Computed values

* reduced-density amorphous InGaZnO4 (ρ = 5.24 g cm⁻³), O atom (bonded to 2 In and 2 Zn at 1.99 to 2.16 Å), defect-free, quenched sample 2: r2SCAN with semicore states (remark: such values missed their lab check; a learned potential made the glass) ¹⁷O quadrupolar coupling constant C_Q -2.62 MHz